Simulation summary

crystal, case, functional, remark, result
formation of CH3COOH and Si(OH)(CH3)(SiH3)(OSiH3) from CH3C(O)OOH and Si(OH)(CH3)(SiH3)2 in aqueous solution, "un-ionized molecules at 1 M in pure water, without explicit solvation", ωB97M-V/C-PCM//B3LYP-D4, checked against only a few measurements, free energy of reaction ΔGr (T = 25 °C) -538.4 kJ mol⁻¹
aqueous-phase reaction of Ga(OH)2(OGaF2(H2O))(H2O) with H2O2 to give GaF2(OOH)(H2O) and Ga(OH)3(H2O), "un-ionized molecules at 1 M in pure water, without explicit solvation", PBE0-D3(BJ)/SMD//B3LYP-D4, checked against only a few measurements, free energy of reaction ΔGr (T = 25 °C) 58.4 kJ mol⁻¹
reaction of Zr(OH)3(OZr(OH)3) with H2SO4 in water to give Zr(OH)3(OS(O)2(OH)) and Zr(OH)4, "un-ionized molecules at 1 M in pure water, without explicit solvation", DLPNO-CCSD(T)/CBS//B3LYP-D4 plus ωB97M-V/SMD solvation, checked against only a few measurements, free energy of reaction ΔGr (T = 25 °C) -26.8 kJ mol⁻¹
formation of SiH3(NH2) and SiF(OH)(NH2)2 from HF and Si(OH)(NH2)2(NHSiH3) in aqueous solution, "un-ionized molecules at 1 M in pure water, without explicit solvation", ωB97M-V/SMD//B3LYP-D4, checked against only a few measurements; the continuum hydrates HF too weakly, free energy of reaction ΔGr (T = 25 °C) -82.7 kJ mol⁻¹; Eel(products) − Eel(reactants) -74.8 kJ mol⁻¹
the aqueous reaction CH3C(O)OOH + SiH2(OH)(SbH2) → CH3COOH + SiH2(OH)(OSbH2), "undissociated molecules at 1 mol/L in pure water, no explicit solvent", LC-ωPBE-D3(BJ)/SMD//B3LYP-D4, checked against only a few measurements, free energy of reaction ΔGr (T = 25 °C) -421.5 kJ mol⁻¹
formation of Si(OH)4 and GeH4 from H2O and Si(OH)3(GeH3) in aqueous solution, "un-ionized molecules at 1 M in pure water, without explicit solvation", DLPNO-CCSD(T)/CBS//B3LYP-D4 plus ωB97M-V/SMD solvation, checked against only a few measurements, free energy of reaction ΔGr (T = 25 °C) -108.7 kJ mol⁻¹
the aqueous reaction H3PO4 + Si(OH)3(OSiH3) → Si(OH)3(OP(O)(OH)2) + SiH3(OH), "undissociated molecules at 1 mol/L in pure water, no explicit solvent", DLPNO-CCSD(T)/CBS//B3LYP-D4 plus ωB97M-V/SMD solvation, checked against only a few measurements, free energy of reaction ΔGr (T = 25 °C) 12.9 kJ mol⁻¹
the aqueous reaction Si(OH)2(NH2)(NHSiH3) + H3PO4 → SiH3(NH2) + Si(OH)2(NH2)(OP(O)(OH)2), "undissociated molecules at 1 mol/L in pure water, no explicit solvent", ωB97M-V/C-PCM//B3LYP-D4, checked against only a few measurements, free energy of reaction ΔGr (T = 25 °C) -39.1 kJ mol⁻¹
formation of SiF3(OOH) and SiH3(OH) from SiF3(OSiH3) and H2O2 in aqueous solution, "un-ionized molecules at 1 M in pure water, without explicit solvation", r2SCAN-D4/SMD//B3LYP-D4, checked against only a few measurements, free energy of reaction ΔGr (T = 25 °C) 39.1 kJ mol⁻¹
the aqueous reaction H3PO4 + Si(OH)3(NHSiH3) → SiH3(NH2) + Si(OH)3(OP(O)(OH)2), "undissociated molecules at 1 mol/L in pure water, no explicit solvent", ωB97M-V/C-PCM//B3LYP-D4, checked against only a few measurements, free energy of reaction ΔGr (T = 25 °C) -35.9 kJ mol⁻¹
formation of H2O and GeH2(OOH)(GeH3) from H2O2 and GeH2(OH)(GeH3) in aqueous solution, "un-ionized molecules at 1 M in pure water, without explicit solvation", ωB97M-V/SMD//B3LYP-D4, checked against only a few measurements, free energy of reaction ΔGr (T = 25 °C) 6.1 kJ mol⁻¹; Eel(products) − Eel(reactants) -5.8 kJ mol⁻¹
aqueous-phase reaction of In(OH)2(NHInF(OH)(H2O))(H2O) with H2O to give In(OH)2(NH2)(H2O) and InF(OH)2(H2O), "un-ionized molecules at 1 M in pure water, without explicit solvation", PBE0-D3(BJ)/SMD//B3LYP-D4, checked against only a few measurements, free energy of reaction ΔGr (T = 25 °C) 12.4 kJ mol⁻¹